First-principles data

Task: estimate the PBE result for CoPd2Ni [Cm].
Answer: density of states within about 0.2 eV of the Fermi level 1.145 states/eV per atom, mean Fermi velocity 2.712 10⁵ m/s, spin polarisation near the Fermi level -74.80 % and largest spin moment on one atom 1.926 μB

Q: What does PBE give for SrMnOS [Pmmm]?
A: The computed band gap is 0.00 eV.